Relaxed structures from a DFT study of C on Si's site near the interface of nitrided SiO2 on 4H-SiC(11-20)

They can include metastable forms and reference structures, such as a clean host or a free molecule. Learned potentials proposed many of the starting structures, and made any amorphous part.

A periodic cell (C69H4N12O60Si106, charge -2), relaxed in r2SCAN:
251
Lattice="10.6618 0 0 0 10.0772 0 0.2082 1.0451 27.3764" pbc="T T T"
Si 2.624 0.174 0.605
C 2.711 2.138 0.562
Si 0.934 2.889 0.644
Si 8.003 0.411 0.735
Si 9.937 5.393 0.693
Si 6.187 7.824 0.721
C 6.29 9.699 0.702
Si 6.254 2.863 0.793
Si 4.574 5.295 0.786
Si 0.923 7.847 0.779
N 0.992 9.612 0.846
N 7.84 2.162 0.909
N 6.199 4.616 0.9
N 0.863 4.652 0.854
N 4.61 7.049 0.901
N 9.995 7.145 0.899
C 0.026 2.137 2.132
C 8.919 4.677 2.127
C 3.605 9.668 2.126
Si 0.062 0.247 2.177
Si 5.362 0.273 2.207
C 5.333 2.157 2.247
Si 3.568 2.755 2.212
Si 8.896 2.787 2.187
C 3.568 4.652 2.221
Si 1.804 5.282 2.214
Si 7.149 5.294 2.21
C 1.86 7.163 2.221
C 7.191 7.181 2.156
Si 3.632 7.762 2.215
Si 8.965 7.808 2.192
C 8.948 9.71 2.157
Si 2.704 0.23 3.72
Si 8.054 0.259 3.747
C 2.678 2.129 3.726
Si 0.902 2.763 3.734
Si 9.805 5.295 3.743
Si 6.282 7.811 3.748
C 0.922 9.698 3.739
C 6.27 9.703 3.726
C 8.049 2.163 3.752
Si 6.255 2.779 3.775
C 0.919 4.656 3.75
C 6.27 4.673 3.764
Si 4.479 5.286 3.774
C 4.5 7.187 3.763
C 9.813 7.196 3.754
Si 0.94 7.804 3.766
Si 0.043 0.251 5.294
Si 5.378 0.251 5.282
C 5.366 2.148 5.289
C 10.695 2.145 5.275
Si 3.584 2.764 5.287
Si 8.921 2.774 5.305
C 3.587 4.653 5.29
C 8.922 4.664 5.279
Si 1.809 5.285 5.299
Si 7.146 5.299 5.31
C 1.822 7.183 5.288
C 7.155 7.192 5.281
Si 3.603 7.809 5.299
Si 8.929 7.811 5.306
C 3.597 9.698 5.26
C 8.928 9.701 5.28
C 2.699 2.144 6.816
C 8.032 2.151 6.832
Si 0.923 2.769 6.831
Si 6.255 2.781 6.84
C 0.924 4.657 6.825
C 6.26 4.669 6.836
Si 4.48 5.292 6.84
Si 9.811 5.295 6.84
C 4.48 7.188 6.82
C 9.81 7.188 6.832
Si 0.924 7.809 6.836
Si 6.262 7.812 6.846
C 0.929 9.698 6.824
C 6.259 9.703 6.806
Si 2.704 10.328 6.823
Si 8.036 10.331 6.838
C 10.699 2.145 8.359
C 5.366 2.161 8.354
Si 3.59 2.775 8.373
Si 8.922 2.773 8.388
C 3.59 4.657 8.357
C 8.923 4.66 8.367
Si 1.813 5.291 8.374
Si 7.147 5.316 8.393
C 1.806 7.185 8.353
C 7.137 7.2 8.371
Si 3.588 7.81 8.368
Si 8.905 7.807 8.39
C 3.592 9.705 8.351
C 8.93 9.699 8.362
Si 5.375 10.341 8.354
Si 10.701 10.326 8.383
C 6.273 9.726 9.847
C 8.037 2.147 9.917
C 2.699 2.155 9.907
Si 0.921 2.768 9.916
Si 6.258 2.788 9.912
C 0.927 4.655 9.9
C 6.274 4.682 9.922
Si 4.494 5.3 9.9
Si 9.804 5.286 9.93
C 4.477 7.178 9.861
C 9.782 7.178 9.922
Si 0.92 7.8 9.914
C 0.926 9.694 9.916
Si 2.7 10.335 9.913
Si 8.041 10.327 9.917
Si 6.22 7.856 9.99
C 10.698 2.131 11.445
C 5.378 2.154 11.413
C 3.635 4.679 11.438
Si 1.849 5.291 11.431
C 1.855 7.19 11.39
Si 3.69 7.844 11.427
C 3.583 9.73 11.431
Si 5.389 10.286 11.396
Si 8.904 2.744 11.488
Si 3.606 2.783 11.456
C 8.911 4.651 11.466
Si 7.13 5.346 11.512
C 7.072 7.263 11.534
Si 8.905 7.798 11.508
C 8.936 9.686 11.451
Si 10.707 10.303 11.489
C 5.921 8.072 12.306
C 4.691 7.262 12.915
C 6.264 9.555 12.87
C 2.675 2.146 13.03
Si 0.902 2.721 13.014
Si 6.263 2.768 12.977
C 0.956 4.622 12.968
Si 4.567 5.345 12.987
Si 9.858 5.28 12.98
C 9.904 7.162 12.984
Si 1.018 7.77 12.961
Si 8.04 10.206 13.034
Si 2.708 10.336 12.992
C 8.008 2.074 13.054
C 6.305 4.658 13.055
C 0.963 9.662 13.074
N 5.24 2.083 14.222
N 2.124 7.071 14.167
N 10.596 1.972 14.318
N 3.563 4.622 14.29
Si 5.369 10.379 14.303
Si 3.687 2.862 14.434
Si 1.954 5.352 14.383
Si 3.701 7.811 14.401
N 9.029 9.542 14.372
Si 9.013 2.733 14.54
Si 7.3 5.406 14.545
Si 8.941 7.744 14.528
C 3.665 9.668 14.456
Si 10.599 10.297 14.546
C 9.064 4.614 14.565
N 7.445 7.049 14.619
H 3.174 10.002 15.377
O 6.361 10.114 15.551
O 1.03 5.092 15.724
H 8.45 2.225 15.814
O 6.488 4.72 15.815
O 9.918 7.104 15.752
Si 10.087 5.477 15.89
O 4.218 7.321 15.878
O 3.168 2.518 15.97
O 0.472 9.893 16.081
Si 6.445 9.995 17.117
O 4.174 4.663 17.155
Si 5.776 4.987 17.206
Si 3.355 3.297 17.383
O 9.627 5.019 17.397
Si 4.711 7.56 17.38
O 5.222 9.076 17.632
O 7.842 9.347 17.559
O 5.895 6.512 17.724
Si 0.565 9.941 17.696
O 6.453 1.377 17.78
O 1.927 3.545 18.084
O 0.415 1.403 18.156
O 6.402 3.974 18.309
O 1.993 9.407 18.254
O 4.227 2.446 18.477
O 3.508 7.319 18.455
O 10.127 9.118 18.589
Si 5.832 2.522 18.7
Si 0.976 2.633 19.01
Si 9.928 4.996 18.967
Si 8.565 9.266 18.984
O 0.489 6.014 19.32
Si 2.802 8.483 19.308
O 10.364 3.517 19.469
O 7.92 8.005 19.773
O 8.672 5.472 19.897
O 8.288 10.555 19.952
O 3.971 9.318 20.059
O 6.282 2.268 20.226
O 1.848 2.135 20.283
O 1.846 7.884 20.486
Si 0.704 6.779 20.726
Si 8.474 6.85 20.74
Si 7.219 1.173 20.951
O 9.939 7.392 21.216
Si 4.582 9.763 21.474
O 6.171 10.117 21.488
Si 2.372 1.815 21.753
O 3.763 1.016 21.874
O 1.068 5.717 21.91
O 7.503 6.619 22.014
O 8.069 1.956 22.103
O 1.186 0.967 22.481
O 4.31 8.565 22.532
O 2.664 3.151 22.634
O 9.698 4.117 22.638
O 7.019 4.216 22.921
Si 8.341 3.27 23.014
Si 0.196 5.158 23.157
Si 6.864 5.796 23.267
O 5.326 6.301 23.54
Si 4.946 7.873 23.839
O 10.194 6.365 23.977
O 6.395 8.527 24.065
Si 1.031 10.838 24.075
Si 2.323 3.385 24.197
O 1.208 4.535 24.244
O 10.143 10.717 24.448
O 8.594 2.785 24.549
O 1.916 9.58 24.526
O 7.704 5.98 24.652
O 1.656 2.054 24.828
O 8.888 8.258 25.046
O 7.566 10.523 25.003
O 3.605 3.749 25.092
Si 9.105 6.658 25.115
O 4.007 8.212 25.131
Si 8.897 1.337 25.192
Si 7.434 8.936 25.204
Si 2.853 9.166 25.778
Si 4.035 4 26.63
O 9.533 6.127 26.581
O 6.907 8.41 26.628
O 3.389 10.491 26.614
O 9.156 1.331 26.778
O 5.589 3.484 26.833
H 0.405 3.627 26.78
O 4.104 5.63 26.845
O 1.879 8.37 26.796
H 5.959 11.089 27.188

A periodic cell (C69H4N12O60Si106, charge -2), relaxed in r2SCAN:
251
Lattice="10.6618 0 0 0 10.0772 0 0.2082 1.0451 27.3764" pbc="T T T"
Si 2.655 0.175 0.622
C 2.735 2.134 0.561
Si 0.959 2.884 0.648
Si 8.034 0.402 0.748
Si 9.972 5.39 0.703
Si 6.217 7.819 0.746
C 6.326 9.69 0.714
Si 6.279 2.854 0.788
Si 4.607 5.289 0.799
Si 0.957 7.845 0.804
N 7.867 2.155 0.897
N 0.897 4.649 0.856
N 6.233 4.609 0.9
N 4.642 7.042 0.919
N 10.03 7.139 0.914
N 1.027 9.607 0.857
C 0.048 2.128 2.125
C 8.952 4.668 2.127
C 3.641 9.661 2.136
Si 0.095 0.238 2.19
Si 5.394 0.261 2.22
C 5.356 2.145 2.236
Si 3.594 2.749 2.213
Si 8.921 2.779 2.179
C 3.601 4.644 2.227
Si 1.839 5.275 2.223
Si 7.182 5.286 2.217
C 1.897 7.157 2.241
C 7.227 7.173 2.175
Si 3.669 7.757 2.238
Si 9 7.803 2.21
C 8.985 9.703 2.165
Si 2.732 0.22 3.726
C 2.695 2.117 3.717
C 8.065 2.15 3.738
Si 0.924 2.752 3.723
Si 9.838 5.284 3.744
C 6.303 9.691 3.74
Si 8.08 0.247 3.75
Si 6.274 2.769 3.766
C 0.952 4.645 3.754
C 6.3 4.661 3.765
Si 4.51 5.273 3.781
C 4.536 7.173 3.789
C 9.849 7.183 3.771
Si 0.974 7.799 3.786
Si 6.314 7.803 3.767
C 0.956 9.688 3.751
Si 0.069 0.232 5.293
Si 5.405 0.234 5.284
C 0.047 2.129 5.261
C 5.378 2.131 5.275
Si 3.603 2.751 5.27
Si 8.939 2.762 5.285
C 3.615 4.639 5.296
C 8.949 4.648 5.275
Si 1.841 5.276 5.304
Si 7.178 5.283 5.307
C 1.858 7.169 5.313
C 7.19 7.174 5.31
Si 3.636 7.798 5.316
Si 8.965 7.801 5.311
C 3.625 9.684 5.272
C 8.955 9.686 5.284
C 2.707 2.129 6.802
C 8.039 2.134 6.81
Si 0.933 2.755 6.809
Si 6.265 2.76 6.814
C 0.944 4.641 6.825
C 6.281 4.648 6.834
Si 4.501 5.276 6.839
Si 9.834 5.273 6.827
C 9.843 7.166 6.847
Si 0.954 7.798 6.842
C 0.95 9.681 6.835
C 6.283 9.683 6.822
Si 2.719 10.314 6.818
Si 8.054 10.318 6.82
C 4.515 7.167 6.852
Si 6.286 7.8 6.852
C 5.368 2.13 8.334
C 10.703 2.125 8.342
Si 8.931 2.753 8.349
Si 5.384 10.312 8.347
Si 3.596 2.757 8.351
C 3.603 4.641 8.36
C 8.938 4.637 8.359
Si 1.832 5.273 8.363
Si 7.168 5.278 8.379
C 1.839 7.166 8.377
C 7.181 7.166 8.399
Si 3.618 7.797 8.378
Si 8.952 7.792 8.379
C 3.607 9.684 8.362
C 8.946 9.68 8.36
Si 10.721 10.309 8.371
C 2.696 2.127 9.895
C 8.028 2.125 9.885
Si 0.921 2.748 9.884
Si 6.248 2.75 9.878
C 0.931 4.636 9.897
C 6.266 4.643 9.904
Si 4.492 5.267 9.89
Si 9.809 5.265 9.903
C 4.511 7.163 9.909
C 9.826 7.155 9.922
Si 0.956 7.788 9.911
Si 6.275 7.801 9.924
C 0.944 9.675 9.928
C 6.274 9.678 9.872
Si 2.716 10.309 9.9
Si 8.044 10.308 9.885
C 5.369 2.103 11.405
C 10.688 2.119 11.424
Si 8.898 2.734 11.44
Si 3.591 2.751 11.428
C 3.613 4.65 11.433
C 8.9 4.634 11.443
Si 1.832 5.26 11.423
Si 7.126 5.289 11.445
C 1.876 7.163 11.43
Si 8.938 7.793 11.448
C 8.937 9.676 11.427
Si 5.401 10.262 11.408
Si 3.674 7.793 11.452
C 3.601 9.681 11.451
Si 10.708 10.295 11.464
C 7.085 7.22 11.562
Si 6.235 2.73 12.944
Si 9.832 5.27 12.939
C 6.331 7.749 12.902
C 6.295 9.469 12.92
C 2.653 2.127 13.024
C 7.984 2.076 13.01
Si 0.873 2.712 12.991
C 0.921 4.613 12.971
C 6.243 4.614 12.994
Si 4.503 5.293 12.972
C 4.761 7.207 12.998
C 9.896 7.158 12.971
Si 1.016 7.781 12.968
Si 8.037 10.239 12.968
Si 2.703 10.318 12.992
C 0.944 9.666 13.081
N 7.198 7.193 14.089
N 5.227 2.075 14.228
N 2.111 7.085 14.192
N 10.548 1.999 14.314
N 3.506 4.61 14.301
N 8.983 9.573 14.332
Si 5.361 10.368 14.318
Si 3.653 2.846 14.43
Si 1.89 5.364 14.382
Si 7.181 5.422 14.379
Si 3.691 7.804 14.437
Si 8.844 7.824 14.363
Si 8.95 2.752 14.491
C 8.941 4.668 14.511
C 3.657 9.658 14.467
Si 10.57 10.32 14.536
H 3.163 9.998 15.386
O 6.346 10.076 15.565
O 0.866 5.237 15.69
O 9.45 7.099 15.727
H 8.378 2.269 15.77
O 6.443 5.024 15.776
Si 9.908 5.512 15.864
O 4.226 7.325 15.909
O 3.158 2.515 15.98
O 0.408 9.896 16.079
O 4.153 4.691 17.125
Si 6.401 10.01 17.139
Si 5.736 5.073 17.198
Si 3.344 3.319 17.382
O 9.525 5.063 17.387
Si 4.649 7.604 17.43
O 7.782 9.338 17.585
O 5.152 9.125 17.652
Si 0.52 9.977 17.698
O 6.428 1.408 17.753
O 5.831 6.563 17.812
O 0.382 1.446 18.134
O 1.911 3.571 18.066
O 6.421 3.998 18.192
O 1.948 9.451 18.261
O 4.232 2.506 18.487
O 3.421 7.351 18.458
O 10.084 9.147 18.581
Si 5.842 2.572 18.672
Si 0.948 2.67 19.001
Si 9.869 5.035 18.956
Si 8.527 9.287 19.004
O 0.429 6.058 19.296
Si 2.739 8.522 19.329
O 10.328 3.556 19.429
O 7.884 8.035 19.801
O 8.62 5.5 19.895
O 8.273 10.597 19.939
O 3.928 9.329 20.067
O 6.321 2.351 20.189
O 1.808 2.176 20.28
O 1.783 7.915 20.493
Si 0.656 6.792 20.725
Si 8.432 6.869 20.762
Si 7.209 1.226 20.942
O 9.9 7.409 21.222
O 6.144 10.173 21.437
Si 4.561 9.796 21.471
O 3.751 1.06 21.838
Si 2.351 1.85 21.752
O 1.032 5.715 21.883
O 7.47 6.629 22.028
O 8.051 1.983 22.106
O 1.188 0.976 22.477
O 4.324 8.603 22.535
O 2.652 3.181 22.629
O 9.686 4.123 22.64
O 7.008 4.232 22.943
Si 8.33 3.286 23.039
Si 0.183 5.167 23.158
Si 6.851 5.811 23.3
O 5.314 6.324 23.551
Si 4.951 7.901 23.85
O 10.179 6.38 23.961
O 6.406 8.543 24.068
Si 1.033 10.852 24.079
Si 2.327 3.409 24.203
O 1.212 4.562 24.235
O 10.141 10.736 24.428
O 1.919 9.598 24.535
O 8.591 2.792 24.563
O 7.706 5.996 24.669
O 1.654 2.076 24.816
O 8.896 8.272 25.045
O 7.571 10.533 25.009
O 3.612 3.767 25.09
Si 9.114 6.674 25.128
O 4.009 8.234 25.129
Si 8.905 1.342 25.206
Si 7.441 8.946 25.22
Si 2.86 9.185 25.793
Si 4.056 4.001 26.636
O 9.566 6.137 26.578
O 6.922 8.408 26.638
O 3.412 10.505 26.612
O 9.186 1.319 26.782
O 5.611 3.483 26.82
H 0.435 3.627 26.778
O 1.901 8.375 26.807
O 4.134 5.63 26.851
H 5.989 11.082 27.204

A periodic cell (C69H4N12O60Si106, charge -1, net moment 1 μB), relaxed in r2SCAN:
251
Lattice="10.6618 0 0 0 10.0772 0 0.2082 1.0451 27.3764" pbc="T T T"
Si 2.626 0.176 0.6
C 2.714 2.139 0.563
Si 0.938 2.891 0.64
Si 8.006 0.413 0.729
Si 9.939 5.395 0.688
Si 6.189 7.826 0.718
C 6.292 9.7 0.702
Si 6.257 2.865 0.79
Si 4.577 5.297 0.783
Si 0.925 7.849 0.776
N 0.994 9.613 0.849
N 7.843 2.163 0.911
N 6.201 4.617 0.902
N 0.865 4.653 0.856
N 4.613 7.05 0.905
N 9.998 7.146 0.901
C 0.03 2.139 2.134
C 8.922 4.679 2.128
C 3.607 9.67 2.128
Si 0.064 0.249 2.174
Si 5.364 0.275 2.204
C 5.336 2.158 2.248
Si 3.571 2.756 2.208
Si 8.9 2.789 2.183
C 3.571 4.654 2.222
Si 1.806 5.284 2.211
Si 7.152 5.296 2.207
C 1.862 7.165 2.224
C 7.192 7.183 2.159
Si 3.634 7.764 2.212
Si 8.968 7.81 2.188
C 8.95 9.712 2.158
Si 2.706 0.232 3.715
Si 8.056 0.261 3.741
C 2.68 2.131 3.728
Si 0.905 2.765 3.729
Si 9.808 5.296 3.737
Si 6.284 7.812 3.743
C 0.924 9.7 3.741
C 6.273 9.705 3.729
C 8.051 2.164 3.754
Si 6.258 2.781 3.771
C 0.921 4.658 3.752
C 6.272 4.675 3.765
Si 4.481 5.288 3.77
C 4.503 7.189 3.767
C 9.815 7.197 3.756
Si 0.943 7.807 3.762
Si 0.045 0.254 5.289
Si 5.38 0.254 5.277
C 10.697 2.148 5.277
C 5.368 2.151 5.292
Si 3.586 2.766 5.283
Si 8.924 2.776 5.3
C 3.59 4.656 5.292
C 8.924 4.666 5.28
Si 1.811 5.287 5.295
Si 7.149 5.299 5.304
C 1.824 7.185 5.291
C 7.158 7.193 5.285
Si 3.603 7.812 5.295
Si 8.933 7.814 5.3
C 3.599 9.701 5.263
C 8.93 9.703 5.281
C 2.701 2.15 6.82
C 8.034 2.153 6.834
Si 0.925 2.772 6.827
Si 6.256 2.781 6.835
C 0.926 4.66 6.827
C 6.261 4.67 6.837
Si 4.481 5.294 6.835
Si 9.814 5.295 6.834
C 4.482 7.191 6.826
C 9.815 7.19 6.833
Si 0.928 7.812 6.831
Si 6.261 7.816 6.83
C 0.93 9.701 6.827
C 6.261 9.705 6.811
Si 2.705 10.334 6.818
Si 8.039 10.335 6.83
C 10.7 2.148 8.362
C 5.368 2.163 8.36
Si 3.59 2.78 8.372
Si 8.924 2.773 8.383
C 3.591 4.666 8.363
C 8.925 4.661 8.369
Si 1.811 5.294 8.371
Si 7.152 5.302 8.384
C 1.807 7.189 8.358
C 7.151 7.193 8.363
Si 3.588 7.818 8.364
Si 8.922 7.812 8.381
C 3.591 9.71 8.353
C 8.928 9.701 8.364
Si 5.372 10.344 8.35
Si 10.702 10.331 8.38
C 8.034 2.149 9.918
C 2.699 2.158 9.912
Si 0.917 2.77 9.916
Si 6.261 2.793 9.906
C 0.924 4.658 9.903
C 6.272 4.688 9.923
Si 4.492 5.305 9.899
Si 9.801 5.287 9.929
C 4.488 7.198 9.878
C 9.779 7.181 9.926
Si 0.915 7.806 9.908
Si 6.254 7.832 9.907
C 0.926 9.698 9.921
C 6.263 9.713 9.861
Si 2.701 10.338 9.908
Si 8.042 10.329 9.916
C 10.692 2.138 11.448
C 5.381 2.164 11.421
C 3.633 4.686 11.439
Si 1.84 5.281 11.434
C 1.841 7.185 11.396
Si 3.623 7.828 11.42
C 3.593 9.721 11.432
Si 5.382 10.335 11.392
Si 8.898 2.747 11.489
Si 3.596 2.788 11.46
C 8.904 4.66 11.469
Si 7.122 5.34 11.514
C 7.037 7.287 11.548
Si 8.909 7.81 11.506
C 8.932 9.692 11.451
Si 10.705 10.311 11.49
C 6.048 7.989 12.549
C 4.704 7.283 12.914
C 6.251 9.528 12.869
C 2.672 2.149 13.03
Si 0.895 2.722 13.018
Si 6.264 2.772 12.991
C 0.952 4.625 12.972
Si 4.563 5.338 12.988
Si 9.852 5.281 12.986
C 9.895 7.164 12.983
Si 1.006 7.776 12.97
Si 8.046 10.211 13.036
Si 2.705 10.34 12.998
C 8.003 2.074 13.059
C 6.301 4.659 13.059
C 0.959 9.667 13.074
N 5.234 2.081 14.223
N 2.123 7.076 14.161
N 10.591 1.975 14.32
N 3.561 4.63 14.287
Si 5.357 10.382 14.32
Si 3.681 2.866 14.443
Si 1.949 5.356 14.388
Si 3.689 7.822 14.416
N 9.025 9.543 14.369
Si 8.94 7.748 14.532
C 3.655 9.675 14.466
Si 9.011 2.735 14.551
C 9.06 4.617 14.569
Si 7.298 5.4 14.555
N 7.439 7.05 14.598
Si 10.598 10.301 14.557
H 3.157 10.011 15.384
O 6.377 10.101 15.535
O 1.026 5.102 15.725
H 8.444 2.224 15.819
O 6.481 4.724 15.816
O 9.906 7.104 15.75
Si 10.082 5.477 15.904
O 4.232 7.308 15.863
O 3.16 2.523 15.969
O 0.472 9.888 16.079
O 4.17 4.661 17.149
Si 6.449 9.993 17.111
Si 5.771 4.984 17.215
Si 3.349 3.297 17.393
O 9.618 5.017 17.399
Si 4.709 7.558 17.378
O 5.214 9.078 17.603
O 7.841 9.344 17.555
O 6.443 1.384 17.749
O 5.894 6.512 17.719
Si 0.565 9.94 17.703
O 0.411 1.406 18.144
O 1.919 3.544 18.081
O 6.399 3.969 18.307
O 1.997 9.411 18.252
O 3.496 7.318 18.432
O 4.225 2.442 18.474
O 10.125 9.112 18.581
Si 5.831 2.514 18.697
Si 0.969 2.63 19.012
Si 9.92 4.993 18.975
Si 8.564 9.26 18.986
O 0.483 6.011 19.316
Si 2.801 8.48 19.306
O 10.354 3.511 19.464
O 7.916 7.998 19.766
O 8.662 5.47 19.897
O 8.289 10.551 19.945
O 3.986 9.295 20.05
O 6.283 2.252 20.215
O 1.843 2.13 20.279
O 1.843 7.879 20.477
Si 0.701 6.775 20.725
Si 8.468 6.848 20.743
Si 7.221 1.164 20.953
O 9.935 7.392 21.21
Si 4.585 9.752 21.471
O 6.174 10.106 21.486
Si 2.373 1.808 21.75
O 3.763 1.007 21.852
O 1.065 5.712 21.905
O 7.499 6.619 22.016
O 8.069 1.952 22.099
O 1.188 0.96 22.479
O 4.308 8.561 22.534
O 2.671 3.142 22.63
O 9.697 4.113 22.633
O 7.019 4.213 22.917
Si 8.34 3.267 23.012
Si 0.196 5.152 23.154
Si 6.862 5.792 23.269
O 5.325 6.297 23.543
Si 4.946 7.869 23.84
O 10.196 6.359 23.975
O 6.395 8.524 24.066
Si 1.033 10.834 24.073
Si 2.327 3.379 24.192
O 1.211 4.529 24.238
O 10.145 10.714 24.448
O 8.593 2.781 24.547
O 1.917 9.575 24.527
O 7.704 5.975 24.653
O 1.661 2.049 24.826
O 8.89 8.254 25.046
O 7.568 10.52 25.009
O 3.607 3.747 25.09
Si 9.106 6.654 25.11
O 4.01 8.209 25.135
Si 8.899 1.335 25.189
Si 7.436 8.932 25.202
Si 2.855 9.164 25.776
Si 4.037 4.001 26.624
O 9.534 6.126 26.581
O 6.912 8.407 26.631
O 3.391 10.488 26.617
O 9.16 1.333 26.778
O 5.591 3.484 26.834
H 0.406 3.626 26.78
O 4.105 5.63 26.846
O 1.884 8.369 26.8
H 5.962 11.09 27.187
